At the DFT-r2SCAN level, SrMgUO5 [C2/c] shows a calculated direct gap Eg,dir with spin-orbit coupling included of 2.06 eV.

According to r²SCAN+rVV10, Rb2AgAuCl6 [I4/mmm] has a shortest Au–Cl bond length of 2.34 Å, a shortest Ag–Cl bond length of 2.41 Å and a shortest Rb–Cl bond length of 3.57 Å.